DFT results

formula  symmetry  case  method  result  experiment
Pd3Ru3GeSi2  P-6  -  PBE  electronic density of states near the Fermi level (within about 0.2 eV) 0.890 states/eV per atom; DOS spin polarization near E$_F$ -1.45 %; largest on-site spin moment 0.195 μ_B  -
MnAuAl$_4$  I422, No. 97  +1.5% uniaxial strain along [001]  LDA  magnetic moment 0.28 μB/atom  -
Ba$_2$TiSnO$_6$  Amm2, No. 38  +1% uniaxial strain along [001]  r2SCAN  longest Ba bond length in the first coordination shell 3.025 Å; average lateral strain -0.172 %  -
ordered Hf$_{0.5}$Zr$_{0.5}$N  C2/m, No. 12  -1.2% uniaxial strain along [010]  CHGNet 0.3.0 (machine-learned potential)  strain energy E$_s$ 0.611 meV per atom; stress along the uniaxial loading direction (positive for tension) -1.448 GPa  -
Nb$_3$MoN$_4$  Pmm2, No. 25  +3% uniaxial strain along [010]  r2SCAN  average volume per atom 10.9 Å^3/atom  -
VNb$_2$N$_3$  P$\bar{6}$m2, No. 187  on the lattice of VW2N3  LDA  electronic density of states near the Fermi level (within about 0.2 eV) 0.137 states/eV per atom  -
1T-TiSe2  P-3m1  -  LDA  electronic density of states near the Fermi level (within about 0.2 eV) 0.322 states/eV per atom; mean Fermi speed 4.535 10⁵ m/s  -
sulfur (S)  R$\bar{3}$, No. 148  -  rev-vdW-DF2  theoretical band gap E$_g$ 1.73 eV  S (Fddd): band gap 2.65 eV (298 K)